[RPBE on rescaled rev-vdW-DF2 geometries] inward diffusion of N at the W(110) surface, the most weakly bound atom of an adsorbed layer of 10.5 N atoms/nm² (6 per cell), with the others left on the surface, from its most stable site up to 2.15 Å deep to that 2.15 to 4.3 Å deep (remark: not checked against measurements): overall energy barrier without zero-point correction = 2.00 eV
[r²SCAN+rVV10] (101)-oriented alpha-cristobalite SiO₂ with a silanol number of 4.9 OH/nm2 (all single silanols), reaction O-H* + NbF5 → O-NbF4* + HF (first ligand exchange), calculated in a cell of 1.63 square nanometers (remark: this method missed its lab check on barriers; the path ends above the lowest product, and the step's own rise may be far lower): overall barrier E_b (biggest climb from any state to a downstream state, up to and including desorption) = 1.19 eV
[rev-vdW-DF2] inward diffusion of C at the Sc-terminated ScSi(010) surface, axes c < a < b, 1.7 C atoms/nm², from its most stable site up to 2.15 Å deep to that 2.15 to 4.3 Å deep (remark: not checked against measurements; a host atom moved far off its site): overall energy barrier without zero-point correction = 1.65 eV, change in the energy barrier on including zero-point energy = 0.02 eV, pre-exponential factor k_0 of the rate coefficient at 300 °C = 3.4e+12 s⁻¹
[rev-vdW-DF2//r²SCAN+rVV10] θ-TaN(0001) with 1 ML NH on the bulk-continuation N sites, reaction N-Ta(NtBu)(NEt2)2* + NH2 → N-Ta(NtBu)(NEt2)(NEtCHMe)* + NH3 (hydrogen abstraction by a radical; following N-H* + Ta(NtBu)(NEt2)3 → N-Ta(NtBu)(NEt2)2* + HNEt2; the grafted Ta is bonded to one N of the surface), cell cross-section 0.89 nm² parallel to the surface (remark: not checked against measurements; its electronic state is in doubt; the path ends above the lowest product, and the step's own rise may be far lower): max(E_j − E_i) over all states i and later states j of the reaction path, including the desorbed state = 0.16 eV
[rev-vdW-DF2//r²SCAN+rVV10] (1̄11) surface of HfF₄, ligand transfer F* + AlCl(CH3)2 → Cl* + AlF(CH3)2, which hands Cl to a top Hf atom (originally bonded to 6 F), simulation cell with a 1.78 nm² cross-section parallel to the surface (remark: r2SCAN+rVV10 missed its lab check on barriers; a higher saddle may lie on the way; a lower path may exist; a more strongly bound state lies off this path): largest cumulative energy rise from any state to a later one on the reaction and desorption pathway = 1.35 eV
[RPBE on rescaled rev-vdW-DF2 geometries] outward hopping of atomic N at the Ru(101̄1) facet, nitrogen overlayer of 10.6 atoms/nm² (7 per cell), most loosely bound atom migrating from its most stable interstitial site in the top 2.15 Å to its most stable adsorption site, others left adsorbed (remark: not checked against measurements; the highest saddle may be that of a move along the surface): overall energy barrier without zero-point correction = 1.22 eV
[RPBE on rescaled rev-vdW-DF2 geometries] H diffusion into the Mo(111) surface, H overlayer of areal density 15.5 nm⁻² (8 atoms per cell), most weakly held atom penetrating from its optimal site no more than 2.15 Å beneath the surface to its optimal site 2.15 to 4.3 Å beneath it, remainder left adsorbed (remark: not checked against measurements; the saddle leads to a state with another adatom moved): overall energy barrier without zero-point correction = 0.31 eV
[RPBE//r²SCAN+rVV10] (100) silicon with a 2×1 dimer reconstruction and every dimer atom singly Cl-terminated, etch step (*Si)2(*SiCl)CCl → the surface without it + CCl2(g) (CCl2 leaving, with its neighbour's Cl; C in place of the reacting Si atom), computational cell spanning 1.18 nm² in the surface plane (remark: r2SCAN+rVV10 missed its lab check on barriers; a spin crossing wasn't calculated; for the first to leave a perfect terrace; other bonds change too; the products lie above the transition state; the saddle covers only part of the step): max(E_later − E_earlier) over all pairs of states on the reaction pathway, desorption included = 5.84 eV